formula  theory  result
orthorhombic CaZrO3(001) deposited on cubic CdTe(110)  r2SCAN+rVV10  work of separation per unit area 0.501 J/m^2; shortest interfacial contact distance 2.23 angstrom; interface dipole -0.751 eV
orthorhombic Sr3Sn2O7(100) deposited on cubic C(100)  r2SCAN+rVV10  shortest interfacial contact distance 1.28 angstrom